DFT results

| formula | space group | case | theory | remark | result |
|---|---|---|---|---|---|
| rhombohedral Sc2AuAl3 | R-3m, #166 | In_Au center, 1 out of 8 | TASK | - | N(E) within ~0.4 eV of EF 0.583 states/eV per atom |
| hexagonal Ti2Co3Ge | P63/mmc, #194 | (10-10) facet, thickness t = 12.5 Å | DFT-HSE06 | doubtful: it includes the strain energy of another functional's geometry | E_surf 2.69 J/m2 |